Simulation summary

- a-Al2O3 with OH coverage of 7.2 nm⁻², Cl atom (bonded to Nb; one of 5 alike) of intact adsorbed NbCl5, coverage 0.90 per nm²: r2SCAN+rVV10 (remark: one small patch, and a learned potential made the glass; the surface is metastable, as it has a lower form) d(Cl–Nb) 2.33 Å, vertical distance above the highest heavy atom of the adsorbate-free surface 2.3 Å